* intermetallic BaSrPd₄Sn₄ in P1̄: PBEsol average nearest-neighbor distance around Sr (CN = 18) 3.641 Å